Computed values

## otherwise H-covered GaN(0001), reaction CH3* + H* → CH4(g) (recombinative desorption) at two neighbouring top atoms (Sc-CH3 and Ga-H), H on three top atoms in four, 1.05 nm² cell
rev-vdW-DF2//r2SCAN+rVV10 results
remark: r2SCAN+rVV10 missed its lab check on barriers
activation barrier: 1.16 eV

## O vacancy occupied by a single H atom in a-Ga₂O₃, avg. over sites
r2SCAN + transition-state theory results
remark: a learned potential made the glass; not checked against measurements
log10 of the lowest-barrier hop's rate per second (charge +1, H moves among the metals, at 100 °C): -8.1
log10 of the lowest-barrier hop's rate per second (charge +1, H moves among the metals, at 250 °C): -1.9
log10 of the lowest-barrier hop's rate per second (charge +1, H moves among the metals, at 400 °C): 1.5